compound & case & theory & remark & log10 of the net rate per site in s⁻¹ at 150 °C, for this reaction in the absence of competing ones & log10 of the net rate per site in s⁻¹ at 250 °C, for this reaction in the absence of competing ones & log10 of the net rate per site in s⁻¹ at 350 °C, for this reaction in the absence of competing ones \\
\hline
amorphous SiO2 film surface with an areal OH density of 4.1/nm² & reaction Mo(CO)6 → Mo(CO)5* + CO at a full inhibitor layer of benzotriazole (bound by benzotriazole + OH* → C6H4N3* + H2O; 2.1 per nm²), 1.45 nm² surface unit cell, gas-phase pressure of 10 Pa & transition-state theory on HSE06-D3(BJ)//r²SCAN+rVV10 & not checked against measurements; one patch of a glass that a learned potential made; the slab has a lower form; with estimated vibrations & -9.2 & -7.6 & -6.4 \\